Simulation summary

formula, system, functional, remark, "E_seg (vs. film center, < 0 favorable) [eV per Mg]"
(100)-oriented freestanding β-Ga2O3 (C2/m) film 6 cation layers thick, "indexed on a 12.2 × 3.0 × 5.8 Å cell, 2×1 cell, bare, doped with 1 Mg for Ga and 1 interstitial H per 35 Å² cell, dopants in the second cation layer", LDA on r2SCAN+rVV10 geometries, the same calculation in r2SCAN+rVV10 missed its lab check, -0.029
polar o-phase (Pca21) HfO2 (100) film with 6 layers of metal ions and vacuum on both sides, "polar axis c, 1×2 cell, bare, doped with 1 Mg for Hf and 1 O vacancy per 51 Å² cell, dopants in the outermost cation layer", r2SCAN on r2SCAN+rVV10 geometries, the same calculation in r2SCAN+rVV10 missed its lab check; the doped film is only metastable; the doped film is only metastable with the dopants in the middle; includes a rearrangement of a face with the dopants in the middle, -1.295